formula; space group; system; functional; remark; result
α-cristobalite SiO2(101) slab with single (Q3) silanols at a coverage of 4.9 nm⁻²; -; "N atom (in C9H17N2O3Ti; bonded to 2 C and Ti; one of 2 alike) of the adsorbed product of the step O-Ti(C5H5)(NMe2)2* + O3 → O-Ti(NMe2)2(C5H5O3)* (earlier: TiCp(NMe2)3 binds at O-H and loses NMe2 as HNMe2), coverage 0.61 per nm²"; r²SCAN+rVV10; the product may have lower forms; "shortest bond length N-C 1.45 Å; longest bond length N-C 1.46 Å; bond length N-Ti 1.86 Å; height above the adsorbate-free surface's top heavy atom 1.7 Å"
HCOOH* → HCOO* + H* on Ir(111) with 2.5 Me-amd per nm²; -; 1.61 nm² cell, Me-amd: N,N'-dimethylacetamidinate; harmonic transition-state theory on RPBE//rev-vdW-DF2; the barrier may be too high, as the path starts above the reactants' lowest state; "log10 of the forward rate constant in s⁻¹ (200 °C) 3.7; log10 of the forward rate constant in s⁻¹ (300 °C) 5.0; log10 of the forward rate constant in s⁻¹ (400 °C) 6.0; log10 of the backward rate constant in s⁻¹ (300 °C, per site at unit coverages) 7.3"
monoclinic Al7BN8; Cm; nickel interstitial defect, an ordered alloy; HSE06; "a lower state may be missing; less sure for a partly filled d or f shell; the host's gap may be too narrow; this method missed its lab check"; "transition level above valence band (+2/+1) 0.40 eV; transition level below conduction band (+2/+1) 4.64 eV; transition level above valence band (+1/0) 2.32 eV; transition level below conduction band (+1/0) 2.72 eV"
IrSi; Pnma; free-standing 1.25 nm thick (101) film, 18 atomic layers, both faces Ir-terminated and cut 0.21 Å above the next Si layer; r2SCAN; "magnetic here, unlike the bulk, perhaps spuriously; functionals differ widely on its moments"; "largest atomic magnetic moment 0.16 μB; lowest atomic magnetic moment (negative if opposed to the largest) -0.01 μB; net sum of the atomic magnetic moments (per 24-atom cell) 0.40 μB"
amorphous In-Ga-Zn-O (In:Ga:Zn = 3:1:2); -; "O atom (bonded to 2 In and 1 Zn; 2.32 Å from the defect) at interstitial H (charge +1; as a hydroxyl; nearest metals In at 2.4 Å, In at 2.4 Å, Ga at 2.4 Å, Zn at 2.6 Å and Zn at 3.2 Å)"; LAK on r²SCAN geometries; "such values missed their lab check; a learned potential made the glass"; quadrupole coupling C_Q of ¹⁷O 4.61 MHz
pristine InAs(110) surface; -; "etch step *InF + F2(g) → *InF-F + F (on 1 As), where F is shared with In (F2 splitting its F-F bond; once the site has reacted with 1 F2), 1.57 nm² cell"; rev-vdW-DF2//r²SCAN+rVV10; not checked against measurements; "adsorption energy before reaction (negative if bound) -0.21 eV; reaction energy (from the separated reactants to the product) -5.36 eV"
gas-phase protolysis Cu(P(CH3)3)Cp + N2H4 → Cu(P(CH3)3)(NH2NH) + CpH; -; -; ωB97M-V//ωB97X-D3(BJ); "this method missed its lab check on activation energies; the saddle lies below the separated products"; activation enthalpy at 298 K (from separated reactants, singlet path) 95.5 kJ/mol
CrO2Cl2 + CH3 → CrO2Cl + CH3Cl (abstraction, gas phase); -; -; transition-state theory with Eckart tunneling on PBE0-D3(BJ)//ωB97X-D3(BJ); not checked against measurements; "log10 of the rate constant in cm³ molecule⁻¹ s⁻¹ (100 °C, high-pressure limit) -11.0; log10 of the rate constant in cm³ molecule⁻¹ s⁻¹ (200 °C, high-pressure limit) -11.2; log10 of the rate constant in cm³ molecule⁻¹ s⁻¹ (300 °C, high-pressure limit) -11.3; log10 of the rate constant in cm³ molecule⁻¹ s⁻¹ (400 °C, high-pressure limit) -11.4"
amorphous In-Ga-Zn oxide (In:Ga:Zn = 1:3:2); -; O atom (bonded to 2 Ga and 1 Zn at 1.84 to 1.90 Å), defect-free, quenched sample 8; r²SCAN with semicore states; "such values missed their lab check; a learned potential made the glass"; quadrupole coupling C_Q of ¹⁷O 5.78 MHz
wurtzite GaN; P63mc; As on N's site next to Cd on Ga's site, charge +1, atom: Ga with 3 N at 1.91 to 1.95 Å and 1 As at 2.30 Å, 2.3 Å from the defect; r2SCAN; -; "Bader charge of Ga (ground state) 1.44 e; change in the Bader charge of Ga (from the perfect crystal) -0.17 e"
V_N–H complex near the Al2O3/Al0.25Ga0.75N(0001) interface; -; 1.5 Å into the Al0.25Ga0.75N from interface 1, the Ga face, (0001), of Al0.25Ga0.75N against Al2O3; HISS; "one site in one model; shallow levels aren't counted; the passivant doesn't stay bonded at the defect; includes a wider rearrangement of the stack; its depth differs with its charge"; "stable charge with the Fermi level at the VBM of Al0.25Ga0.75N 4 e; stable charge with the Fermi level at the CBM of Al0.25Ga0.75N -2 e"
clean (110) surface of molybdenum; -; C atom (bonded to 2 C and Si, and to Mo of the surface) of intact adsorbed SiPh(OMe)3, coverage 0.65 per nm²; RPBE ΔSCF on r²SCAN+rVV10 geometries; not checked against measurements; core-level C 1s binding-energy shift (relative to C bonded to 2 C and Si in gaseous SiPh(OMe)3, after adding the adsorbate-free surface's work function) -1.06 eV
antipolar orthorhombic (Pbca) HfO2 with Sr on 6.25% of the cation sites and Mo on 6.25% of the cation sites; -; stress-free, one quasi-random Hf28Sr2Mo2O64 cell; LDA; not checked against measurements; calculated band gap (counting any defect levels) 1.68 eV
β-Si3N4(0001) with 6.0 NH2 and 6.0 NH per nm²; -; "etch step (*N)GeF3 + HF(g) → *NH + GeF4(g) (HF breaking the last Ge-N back bond; once the site has reacted with 2 HF; Ge in place of the reacting Si atom; the site also has a dative bond to *NH; the site also has a dative bond to *NH2), 1.50 nm² cell"; HSE06-D3(BJ)//r²SCAN+rVV10; "r2SCAN+rVV10 missed its lab check on barriers; a higher saddle may lie on the way; other bonds change too; the reference surface relaxed to a lower form"; "activation barrier (from the adsorbed state) 1.73 eV; transition-state energy (relative to the separated reactants) 1.09 eV"
Rh(hfac)(CO)2(ads) → Rh(CF3C(O)CC(CF3)O)(CO)2(ads) + H(ads) on Rh(211) bearing 5.6 CH3 per square nanometre; -; 1.78 nm² cell, hfac: hexafluoroacetylacetonate; optB88-vdW//rev-vdW-DF2; the same calculation in rev-vdW-DF2 missed its lab check on clean surfaces' barriers; "activation barrier from the adsorbed reactant 1.09 eV; energy of the transition state relative to the gas-phase reactant -0.74 eV; energy of the transition state less that on the clean surface, both relative to the gas 1.83 eV"
O_i near the a-HfO2/a-InGaZn4O7 interface; -; 0.1 Å into the amorphous InGaZn4O7 from interface 2, bonded to 2 O at charge +2, bonded to 1 Ga + 1 Hf + 1 Zn at charge -2; HSE06; one site in one model; "net spin moment (charge state -1) 1 μB; length of the O atom's shortest bond, to Ga (charge state -1) 1.841 Å; intrinsic atomic orbital (IAO) charge of the O atom (charge state -1) -0.73 e; largest Hirshfeld spin of one atom, on O (charge state -1) 0.55 μB"
Zr(OH)3-NHZr(OH)3 + HF2⁻ reaction in water (Zr–N cleavage, cluster model of an oxidized Zr nitride surface); -; 3 further explicit waters, etchant at 1 mol/L, a path on which the metal first binds the new group; r²SCAN-D4/SMD//B3LYP-D4; "this method missed its lab check; includes the metal's uptake of water; the metal may hold too few waters; forms with a further bridge, which can be much lower, were left out"; "Gibbs energy of the reactant complex relative to the separated reactants (25 °C) -132.5 kJ/mol; Gibbs energy of the first transition state relative to the separated reactants (Zr-F forms, 25 °C) -114.3 kJ/mol; Gibbs energy of the first intermediate relative to the separated reactants (with the bond whole and a new group other than water on the metal, 25 °C) -171.6 kJ/mol; Gibbs energy of the second transition state relative to the separated reactants (Zr-F forms, 25 °C) -152.5 kJ/mol; Gibbs energy of the second intermediate relative to the separated reactants (with the bond whole and a new group other than water on the metal, 25 °C) -209.5 kJ/mol; Gibbs energy of the third transition state relative to the separated reactants (Zr-N breaks, 25 °C) -148.0 kJ/mol"
supported Ir_6 cluster on bare m-WO3(001); -; lowest form found, unreacted with the surface; rev-vdW-DF2; "the same calculation in r2SCAN+rVV10 missed its lab check; an atom lies within the surface"; "binding energy per atom against isolated adatoms (positive if bound) 1.41 eV; energy to detach one atom as an isolated adatom 1.78 eV"
zincite (zinc monoxide); -; phosphorus substitutional on oxygen, net spin 1 μB at charge +4 and 0 μB at charge +3; HISS; "it has rearranged away from the named sites; one charge is never the lowest (negative U); the same atoms are lower as another defect; an unsure charge correction"; "mass-weighted displacement ΔQ between the charge states (+4/+3) 8.78 amu^½ Å; largest displacement of an atom between the charge states (+4/+3) 0.92 Å"
an O vacancy with added H near the interface of orthorhombic Hf0.5Zr0.5O2(100) on amorphous Al2O3; -; 0.0 Å into the amorphous Al2O3 from interface 1; HISS; "one site in one model; a metastable level in HSE06; the same calculation in HSE06 missed its lab check"; "transition level above valence band of orthorhombic Hf0.5Zr0.5O2 (+1/0) 5.81 eV; transition level above valence band of orthorhombic Hf0.5Zr0.5O2 (0/-1) 5.81 eV"
amorphous Si2N2O surface with 1.7 NH2/nm², 3.4 OH/nm² and 3.4 NH/nm²; -; "etch step (*O)Si(OH)3 + H2O(g) → *OH + Si(OH)4(g) (H2O breaking the last Si-O back bond; once the site has reacted with 2 H2O), at the Si that starts bonded to O at 1.62, O at 1.63, O at 1.63 and O at 1.68 Å, whose 1.68 Å bond breaks, 1.18 nm² cell"; transition-state theory on HSE06-D3(BJ)//r²SCAN+rVV10; "r2SCAN+rVV10 missed its lab check on barriers; a higher saddle may lie on the way; its edge-sharing tetrahedra may be unusually reactive; one patch of a glass that a learned potential made; one site of one small amorphous model; the surface is metastable, as it has a lower form"; "log10 of the rate of crossing the barrier in s⁻¹ (from the gas at 1 Torr, per free site, 25 °C) -11.2; log10 of the rate of crossing the barrier in s⁻¹ (from the gas at 1 Torr, per free site, 250 °C) -5.5; log10 of the rate of crossing the barrier in s⁻¹ (from the gas at 1 Torr, per free site, 600 °C) -2.4; log10 of the rate constant of crossing the barrier in s⁻¹ (from the adsorbed state, 25 °C) -9.9; log10 of the rate constant of crossing the barrier in s⁻¹ (from the adsorbed state, 250 °C) -0.3; log10 of the rate constant of crossing the barrier in s⁻¹ (from the adsorbed state, 600 °C) 4.8"
A-lanthanum(III) oxide; -; nitrogen substitutional on oxygen, net spin 0 μB at charge +1 and 1 μB at charge 0, in a metastable form at charge 0; r2SCAN; "one charge is never the lowest (negative U); from an extrapolated curve; such barriers missed their lab check, and real ones can be far lower"; "classical capture barrier from the configuration-coordinate curves (electron capture at charge +1) 0.02 eV; Marcus capture barrier (electron capture at charge +1) 0.03 eV"
surface reaction SiBr2CH3(a) → SiBrCH3(a) + Br(a) on the Si termination of hexagonal MoSi2(10-11); -; -; RPBE//rev-vdW-DF2; no saddle, as the path falls straight to the products; energy of the proposed path's top above the adsorbed reactant 0.35 eV
bare diamond(100), with symmetric dimers (2×1); -; "surface C atom (bonded to 3 C, and to Si of the adsorbate; 0.2 Å above the adsorbate-free surface's top heavy atom) beside reacted SiMe3Cl (split into C2H6ClSi (on C) and CH3 (on C)), coverage 0.99 per nm²"; r²SCAN ΔSCF on r²SCAN+rVV10 geometries; "its lab check passed, but had no case like this; other products may be lower"; "core-level C 1s binding energy (from the vacuum level of the adsorbate-free surface, calibrated to one measured line) 290.21 eV; core-level C 1s binding-energy shift (relative to the substrate's own line) -0.74 eV; initial-state part of the C 1s shift (relative to the substrate's own line) -0.46 eV; final-state (screening) part of the C 1s shift (relative to the substrate's own line) -0.28 eV"
an extra C atom in amorphous Ta2N; -; in one cell, at the most stable site, with nearby atoms Ta 2.18, Ta 2.21, Ta 2.29, Ta 2.41, Ta 2.43, Ta 2.53, Ta 2.73 Å away; r2SCAN; "a most stable site has a host atom moved to another place, and a lower one may have been missed; a learned potential made the glass"; "Bader charge of C -1.80 e; rough partial volume of C 1.1 Å³; largest displacement of a host atom (one of N) 2.83 Å"
reaction AlH3(N(CH3)3)* → AlH2(N(CH3)3)* + H* on Al-terminated Al3Ti(110) precovered with 10.0 Cl per nm²; -; 1.4 nm² cell; harmonic transition-state theory on optB88-vdW//rev-vdW-DF2; "the same calculation in rev-vdW-DF2 missed its lab check on clean surfaces' barriers; the surface itself rearranges; an adsorbed state may be short-lived; it may split as it lands; the layer has a lower arrangement that the search missed; the layer rearranges into a higher form than its reference, and a lower one may exist; may include a further rebuilding of the surface; no saddle, and the path may rise further; may be too fast, as any rise to the separated fragments isn't counted"; "log10 of the forward rate constant in s⁻¹ (200 °C) 5.2; log10 of the forward rate constant in s⁻¹ (300 °C) 6.6; log10 of the forward rate constant in s⁻¹ (400 °C) 7.6"
gas-phase dissociative ionization e⁻ + Fe(C6H6)(C4H6) → Fe(C6H6)⁺ + 1,3-C4H6 + 2 e⁻; -; ligand: butadiene; PBE0-D3(BJ)//ωB97X-D3(BJ); "not checked against measurements; a structure keeps a stray imaginary mode"; thermochemical threshold energy at 0 K 7.68 eV
V_O near the Al2O3/GaAs(001) interface (Ga-terminated GaAs); -; 4.7 Å into the amorphous Al2O3 from interface 2, the lower cation-terminated (001) face of GaAs against Al2O3, at a site bonded to 4 Al; HSE06; "one site in one model; shallow levels aren't counted; includes a wider rearrangement of the stack; a lower structure may be missing"; "stable charge with the Fermi level at the VBM of GaAs 2 e; stable charge with the Fermi level at the CBM of GaAs 0.00 e"
a free-standing (110) film of 4 cation layers cut from non-polar orthorhombic (Pbcn) Hf0.5Zr0.5O2; -; indexed on a 5.0 × 5.7 × 5.2 Å cell, Hf and Zr in alternate planes, with 3 H2O taken up on each face per 39 Å² cell; PBEsol on r²SCAN+rVV10 geometries; "not checked against measurements; it may have no barrier to the lower form; only metastable"; energy relative to the bulk monoclinic (P21/c) phase and free H2O at 0 K 38.6 meV per cation
alpha-Al2O3; R-3c; In on Al's site, net spin 1 μB at charge -1 and 0 μB at charge -2; r2SCAN; "one charge is never the lowest (negative U); such values missed their lab check"; "relaxation energy (charge -1, from the geometry of charge -2) 1.40 eV; Huang Rhys factor (charge -1, from the geometry of charge -2) 31; effective phonon energy (charge -1, along the -1/-2 configuration coordinate) 37 meV; relaxation energy (charge -2, from the geometry of charge -1) 1.16 eV; Huang Rhys factor (charge -2, from the geometry of charge -1) 25; effective phonon energy (charge -2, along the -1/-2 configuration coordinate) 36 meV"
amorphous In-Ga-Zn oxide (In:Ga:Zn = 5:1:3); -; "O atom (bonded to 4 In; 2.95 Å from the defect) at an O vacancy (charge 0; the missing O was bonded to 4 In; nearest metals In at 1.8 Å, In at 1.9 Å, In at 1.9 Å, In at 3.6 Å and In at 3.7 Å)"; LAK on r²SCAN geometries; "such values missed their lab check; a learned potential made the glass"; quadrupole coupling C_Q of ¹⁷O 3.21 MHz
reactant complex of the gas-phase abstraction Ir(Me-amd)(CO)2 + O → Ir(CH3NC(CH2)NCH3)(CO)2 + OH; -; "triplet; Me-amd: N,N'-dimethylacetamidinate"; r²SCAN-D4//ωB97X-D3(BJ); not checked against measurements; enthalpy at 298 K relative to the separated reactants -145.7 kJ/mol